ZrTi2C3 (space group I4/mmm), (110) surface, 8.9 Å film by r2SCAN+SOC (remark: doubtful: it includes the strain energy of another functional's geometry) -> specific surface energy 1.61 J m⁻²
CoIn8 (space group P31m), neutral In vacancy (next to 2 Co and 8 In), 27-atom cell by v2-sregTM -> density of states within about 0.4 eV of the Fermi energy 0.568 states/eV per atom
ordered Sc0.25Ga0.5Al0.25N (space group Amm2), neutral aluminum vacancy, 32-atom cell by r2SCAN+D3(BJ)-ATM -> net μ_spin per cell 3 μB, largest local spin magnetic moment μ_spin 0.604 μB
ScHfIr2, (100) film, about 9 Å thick ({110} on the underlying cubic axes), with Cu for the outermost Ir by hybrid DFT (HSE06) -> calculated energy band gap 0.00 eV
ScIr2In (space group P4/mmm), neutral Ir vacancy, 32-atom cell, from the pure elements by DFT (r2SCAN) -> E_form 1.33 eV
ordered Zr0.5Ti0.5I2 (space group Cm), isolated sheet, 3 layers by rVV10 -> cleavage energy 0.34 J m⁻²
BaV2F12 (space group P1), sheet, 2 layers by HISS -> calculated energy band gap 5.81 eV
HgZn2Se3 (space group Cc), (010) slab, 6.2 Å film by HSE03 -> calculated minimum direct band gap 2.112 eV